strontium cobalt tungsten sulfide (Sr₂CoWS₆) [Fm3̄m], at 8 GPa; AM05 (remark: doubtful); density of electronic states g(E) within roughly 0.2 eV on either side of the Fermi level: 0.449 states/eV per atom; spin polarisation of the electronic states near the Fermi level: 17.37 %
intermetallic MnPtPdNi [Pmmm], on the lattice of MnCoPdNi; DFT-PBE; density of electronic states g(E) within roughly 0.2 eV on either side of the Fermi level: 0.891 states/eV per atom; average Fermi velocity: 3.128 10⁵ m/s; spin polarisation of the electronic states near the Fermi level: 10.59 %; maximum local spin moment: 3.321 μB
intermetallic CoPtCu [P3m1], +1.6% biaxial strain in the (0001) plane, other dimensions held; DFT (LDA); density of electronic states g(E) within roughly 0.2 eV on either side of the Fermi level: 1.000 states/eV per atom; average Fermi velocity: 3.458 10⁵ m/s; spin polarisation of the electronic states near the Fermi level: -62.60 %; maximum local spin moment: 1.720 μB
Ni [Fm-3m]; DFT (LDA); density of electronic states g(E) within roughly 0.2 eV on either side of the Fermi level: 1.630 states/eV per atom; average Fermi velocity: 2.924 10⁵ m/s; spin polarisation of the electronic states near the Fermi level: -78.52 %; VRH shear modulus G: 120.1 GPa; Hill-averaged Young's modulus: 313.1 GPa; elastic stiffness constant C11: 363.4 GPa; vs experimental value: shear modulus 77 GPa (annealed), Young's modulus 207 GPa (bulk), C11 251 GPa (cubic, single crystal, 298 K, adiabatic)
Cu₂FCl [P4/mmm], at 4 GPa; DFT-PBE (remark: doubtful); density of electronic states g(E) within roughly 0.2 eV on either side of the Fermi level: 0.050 states/eV per atom
Al₂NAs [P3m1]; vdW-DF; density of electronic states g(E) within roughly 0.2 eV on either side of the Fermi level: 0.106 states/eV per atom
CsCl-type ScAl; DFT (LDA); density of electronic states g(E) within roughly 0.2 eV on either side of the Fermi level: 0.376 states/eV per atom; average Fermi velocity: 4.511 10⁵ m/s; VRH shear modulus G: 47.44 GPa; Hill-averaged Young's modulus: 120.3 GPa; elastic stiffness constant C11: 104.8 GPa; elastic stiffness constant C12: 77.45 GPa
Si₄C₃Ge [Pm], +1% biaxial strain in the (001) plane; DFT-PBEsol; density of electronic states g(E) within roughly 0.2 eV on either side of the Fermi level: 0.130 states/eV per atom; energy relative to the unstrained structure: 2.258 meV/atom; mean in-plane stress σ∥ (positive = tensile): 3.027 GPa
intermetallic RhCo₂ [P3̄m1]; vdW-DF-cx; density of electronic states g(E) within roughly 0.2 eV on either side of the Fermi level: 1.357 states/eV per atom; average Fermi velocity: 3.049 10⁵ m/s; spin polarisation of the electronic states near the Fermi level: -23.20 %; maximum local spin moment: 1.692 μB
rhombohedral BiFeO3 [R3c], +3% uniaxial strain along [0001], other dimensions held; DFT-PBEsol (remark: not the ground state); density of electronic states g(E) within roughly 0.2 eV on either side of the Fermi level: 0.631 states/eV per atom; spin polarisation of the electronic states near the Fermi level: -58.42 %; maximum local spin moment: 2.923 μB; vs experimental value: unstrained BiFeO3 (R3c): ordered moment 3.75 μB (for Fe)
ZrNiSi2 [Pmn21], -0.5% biaxial strain in the (001) plane; DFT (LDA); density of electronic states g(E) within roughly 0.2 eV on either side of the Fermi level: 0.289 states/eV per atom
intermetallic NiAl [P2₁3]; DFT-PBE; density of electronic states g(E) within roughly 0.2 eV on either side of the Fermi level: 0.308 states/eV per atom